Simulation summary

At the GGA-PBEsol level, a two-dimensional (2D) nanosheet of Cl6 Fe1 Sc1 (R3) (thickness 1 layer) shows an ionization energy of 7.36 eV.
At the PBE0@PBE level, double perovskite strontium zinc tungstate (P21/c) shows a computed band gap of 5.70 eV.
According to r2SCAN+rVV10, a two-dimensional (2D) nanosheet of molybdenum diselenide (MoSe2) has an electron affinity of 4.02 eV.
At the GGA-PBEsol level, the (0 0 1) facet of As2 Ni4 Zr1 (P42/mnm) (3.7 Å thick) shows a work function of 4.63 eV.